DFT results

- single W adatom on Cu(111) with 0.25 ML In substituted into the top layer: r2SCAN+rVV10 (remark: this method missed its lab check on metal adatoms; the adatom is metastable, as it's lower once it enters or rearranges the surface; functionals disagree on its spin; the added element's arrangement is assumed) adsorption energy from the free atom (negative if bound) -3.752 eV